PET-OMat-S (machine-learned potential) run on Cu2In3 [P-3m1, #164] finished: frequency of the lowest Γ-point optical mode (negative values denote imaginary frequencies) = 65.52 cm^-1
DFT (PBEsol) run on BaHg2 [Imma, #74] finished: frequency of the lowest Γ-point optical mode (negative values denote imaginary frequencies) = 32.90 cm^-1
DFT (r2SCAN) run on Y2Ni2Ga [Immm, #71] finished: frequency of the lowest Γ-point optical mode (negative values denote imaginary frequencies) = 125.4 cm^-1
hybrid DFT (HSE06) run on Ti2GaN [R-3m, #166], P = 20 GPa finished: frequency of the lowest Γ-point optical mode (negative values denote imaginary frequencies) = 160.3 cm^-1
DFT (PBEsol) run on SrZn2GaSi [I4mm, #107], +0.8% [100] uniaxial strain finished: frequency of the lowest Γ-point optical mode (negative values denote imaginary frequencies) = 77.72 cm^-1
DFT (r2SCAN) run on Ti4PdHg [P4/mmm], on the lattice of Zr4PdHg finished: frequency of the lowest Γ-point optical mode (negative values denote imaginary frequencies) = 33.62 cm^-1
DFT (PBEsol) run on Nb4Rh4Sn3Sb [P-43m] finished: frequency of the lowest Γ-point optical mode (negative values denote imaginary frequencies) = 77.56 cm^-1
hybrid DFT (HSE06) run on Cs2TlVSe4 [I-42m, #121], -1.5% [110] uniaxial strain finished: frequency of the lowest Γ-point optical mode (negative values denote imaginary frequencies) = 28.92 cm^-1
optPBE-vdW run on vulcanite copper(II) telluride, biaxial ε_∥ = +4.5%, (001) plane finished: frequency of the lowest Γ-point optical mode (negative values denote imaginary frequencies) = 64.81 cm^-1
DFT (r2SCAN) run on B4P2AsSb [Pmm2, #25], P = 10 GPa finished: frequency of the lowest Γ-point optical mode (negative values denote imaginary frequencies) = 142.4 cm^-1, direction-averaged lattice contribution to the thermal conductivity at room temperature = 240.7 W/mK, direction-averaged lattice contribution to the thermal conductivity at room temperature with every element isotopically pure = 294.5 W/mK
rVV10 run on Bi3AlS6 [R3m, #160], lattice parameters set to Bi3AlSe6 values finished: frequency of the lowest Γ-point optical mode (negative values denote imaginary frequencies) = -85.42 cm^-1
DFT (PBEsol) run on TiNbC2 [Pmm2, #25], lattice parameters set to WNbC2 values finished: frequency of the lowest Γ-point optical mode (negative values denote imaginary frequencies) = 58.19 cm^-1
DFT (r2SCAN) run on ordered ZnSe0.25S0.5Te0.25 [Cm, #8], +1.2% [100] uniaxial strain finished: frequency of the lowest Γ-point optical mode (negative values denote imaginary frequencies) = 53.19 cm^-1
DFT (PBEsol) run on LaBrClI [Pm, #6] finished: frequency of the lowest Γ-point optical mode (negative values denote imaginary frequencies) = 62.49 cm^-1
DFT (r2SCAN) run on Mg2ZnS3 [Cc, #9] finished: frequency of the lowest Γ-point optical mode (negative values denote imaginary frequencies) = 78.28 cm^-1, direction-averaged optical dielectric constant = 4.243, n_∞ (orientational average) = 2.060
Stillinger-Weber (force field) run on wurtzite cadmium selenide [P63mc, #186], biaxial ε_∥ = -1%, (10-10) plane finished: frequency of the lowest Γ-point optical mode (negative values denote imaginary frequencies) = 73.98 cm^-1